Simulation summary

Within rVV10, triclinic PtSe₂Cl₆ in P-1 is found to have a min. optical phonon freq. at Γ (imag. as negative) of 45.24 cm⁻¹.
Experimentally, unstrained ZrSiO4 (zircon, I41/amd) has a thermal conductivity of 6 W/(m K), a thermal conductivity of 0.0401 W/(cm K) (single crystal, in the basal plane, 318.7 K, natural crystal with some impurity) and a thermal conductivity of 4.05 W/(m K) (single crystal, along c, 311 K, natural mineral, high vacuum apparatus). ZrSiO4 in I41/amd (+2% biaxial strain in the (110) plane) was studied in r²SCAN, where its min. optical phonon freq. at Γ (imag. as negative) equals 150.1 cm⁻¹, its κl,avg (300 K) equals 17.94 W m-1 K-1, its κ_lat ⊥ c at 300 K equals 17.54 W m-1 K-1, its c-axis κ_lat at 300 K equals 18.74 W m-1 K-1 and its mean phonon thermal conductivity κph at 300 K, excluding phonon-isotope scattering equals 18.25 W m-1 K-1.
Within r²SCAN, rhombohedral Ra₂AsI in R-3m is found to have a min. optical phonon freq. at Γ (imag. as negative) of 49.33 cm⁻¹, a one-third of the trace of the high-frequency dielectric tensor of 5.306 and a polarization-averaged long-wavelength refractive index of 2.303.
Within PET-OMat-S (machine-learned potential), hexagonal YScB₄ in P6/mmm is found to have a min. optical phonon freq. at Γ (imag. as negative) of 210.0 cm⁻¹.
Within GGA-PBEsol, triclinic GaPOTeSe₂ in P1 is found to have a min. optical phonon freq. at Γ (imag. as negative) of 44.86 cm⁻¹, a one-third of the trace of the high-frequency dielectric tensor of 7.813 and a polarization-averaged long-wavelength refractive index of 2.795.
Within PET-MAD-S 1.6 (machine-learned potential), tetragonal CuAlCl₄ (copper(I) tetrachloroaluminate) in I-4 is found to have a min. optical phonon freq. at Γ (imag. as negative) of 64.30 cm⁻¹.
Within LDA, trigonal InSbTeO₆ in P312 (remark: doubtful: it relaxed to a cell whose proportions differ from the given one's by over 8%) is found to have a min. optical phonon freq. at Γ (imag. as negative) of 62.20 cm⁻¹.
Within vdW-DF-cx, trigonal Tl₂Se (thallous selenide) in P-3m1 is found to have a min. optical phonon freq. at Γ (imag. as negative) of 57.01 cm⁻¹.
Within r²SCAN, Sb4AlN5 in I-4m2 is found to have a min. optical phonon freq. at Γ (imag. as negative) of -318.1 cm⁻¹.
Within LDA, orthorhombic Be₂C₃ in Pnnm is found to have a min. optical phonon freq. at Γ (imag. as negative) of 263.7 cm⁻¹, a one-third of the trace of the high-frequency dielectric tensor of 7.458 and a polarization-averaged long-wavelength refractive index of 2.731.
HfCuSn in F-43m was studied in GGA-PBEsol, where its min. optical phonon freq. at Γ (imag. as negative) equals 158.7 cm⁻¹, its e-ph coupling constant equals 0.368 and its electron mean free path at 300 K equals 5.803 nm.
In5As2Sb3 in R3m was studied in MACE-MPA-0 (machine-learned potential), where its min. optical phonon freq. at Γ (imag. as negative) equals 25.92 cm⁻¹.
tetragonal CrFePt₂ in I-4m2 was studied in HSE06, where its min. optical phonon freq. at Γ (imag. as negative) equals 124.2 cm⁻¹.
tetragonal TaVIr₆Al₄ in I4/mmm was studied in GGA-PBEsol, where its min. optical phonon freq. at Γ (imag. as negative) equals 88.72 cm⁻¹.
Within HSE06, orthorhombic V₃B₄ in Immm is found to have a min. optical phonon freq. at Γ (imag. as negative) of 240.6 cm⁻¹.
Within r²SCAN, rhombohedral MgHfO₃ (magnesium hafnate) in R32 is found to have a min. optical phonon freq. at Γ (imag. as negative) of 160.7 cm⁻¹, a κl,avg (300 K) of 11.46 W m-1 K-1, a κ_lat ⊥ c at 300 K of 10.37 W m-1 K-1, a c-axis κ_lat at 300 K of 13.65 W m-1 K-1 and a mean phonon thermal conductivity κph at 300 K, excluding phonon-isotope scattering of 11.53 W m-1 K-1.
H6O2ICl in R3m (-2% biaxial strain in the (0001) plane) was studied in r²SCAN+D3(BJ), where its min. optical phonon freq. at Γ (imag. as negative) equals 68.85 cm⁻¹.
Within GGA-PBEsol, cubic SrAlO₃ in Pm-3m (+4.5% shear strain between [110] and [001]) is found to have a min. optical phonon freq. at Γ (imag. as negative) of 176.1 cm⁻¹.
monoclinic Ta₂Nb₂Pt in Cm (+2.4% uniaxial strain along [010]) was studied in GGA-PBEsol, where its min. optical phonon freq. at Γ (imag. as negative) equals 100.5 cm⁻¹.
tetragonal MgHg₂MnTe₄ in P-4m2 was studied in HISS (remark: not the ground state), where its min. optical phonon freq. at Γ (imag. as negative) equals 25.13 cm⁻¹.
Within GGA-PBEsol, PrIrPt in Imma is found to have a min. optical phonon freq. at Γ (imag. as negative) of 52.81 cm⁻¹.
Cd3HgTe4 in R3m (at 0.5 GPa) was studied in PET-MAD-S 1.6 (machine-learned potential), where its min. optical phonon freq. at Γ (imag. as negative) equals 12.10 cm⁻¹.
rhombohedral LuAgSSe in R-3m (+3% biaxial strain in the (11-20) plane, other dimensions held) was studied in r²SCAN, where its min. optical phonon freq. at Γ (imag. as negative) equals 30.07 cm⁻¹, its one-third of the trace of the high-frequency dielectric tensor equals 7.417 and its polarization-averaged long-wavelength refractive index equals 2.723.
cubic Ti₃NbN₄ in Pm-3m was studied in GAM, where its min. optical phonon freq. at Γ (imag. as negative) equals 163.6 cm⁻¹.
rhombohedral Ga₅N₂As₃ in R3m (on the lattice of Ga5N2P3) was studied in PET-MAD-S 1.6 (machine-learned potential), where its min. optical phonon freq. at Γ (imag. as negative) equals 44.97 cm⁻¹.
InSbO2 in P63/mmc was studied in GGA-PBEsol, where its min. optical phonon freq. at Γ (imag. as negative) equals 40.03 cm⁻¹.
Within GGA-PBEsol, monoclinic Lu₄S₄TeSe in C2/m is found to have a min. optical phonon freq. at Γ (imag. as negative) of 10.24 cm⁻¹, a one-third of the trace of the high-frequency dielectric tensor of 7.379 and a polarization-averaged long-wavelength refractive index of 2.716.
Within r²SCAN, monoclinic Ba₃Sr₃S₂Se₄ in C2 is found to have a min. optical phonon freq. at Γ (imag. as negative) of 74.23 cm⁻¹, a one-third of the trace of the high-frequency dielectric tensor of 4.621 and a polarization-averaged long-wavelength refractive index of 2.150.
monoclinic NbP₂ (niobium diphosphide) in C2/m (+1% biaxial strain in the (001) plane, other dimensions held) was studied in PET-OMat-S (machine-learned potential), where its min. optical phonon freq. at Γ (imag. as negative) equals 153.5 cm⁻¹.
Within PET-MAD-S 1.6 (machine-learned potential), triclinic Mg₃Hf₄Zr₂ in P-1 is found to have a min. optical phonon freq. at Γ (imag. as negative) of 74.69 cm⁻¹.
CuC4N3 in Ima2 (on the lattice of AgC4N3) was studied in r²SCAN+D3(BJ), where its min. optical phonon freq. at Γ (imag. as negative) equals 59.43 cm⁻¹.
orthorhombic HfW₂C₂ in Immm was studied in r²SCAN, where its min. optical phonon freq. at Γ (imag. as negative) equals 122.0 cm⁻¹.